Computed values

RPBE run on Pt transport along the Σ9 (221) symmetric [11̄0]-tilt grain boundary in face-centered cubic Cu (remark: the same calculation in r2SCAN missed its lab check) finished: substitutional platinum energy relative to the most stable platinum state there = 0.00 eV, relative stability of the Pt_Cu–V_Cu pair (energy above the most stable Pt state there) = 0.46 eV, ΔE of the Pt interstitial or interstitialcy vs. the most stable Pt configuration there = 0.84 eV